Calculated properties

Formula, Symmetry, System, Functional, Volume [Å³ per atom]
YSc2AlN4, I-4m2, -0.75% uniaxial strain along [100], PBE, 11.8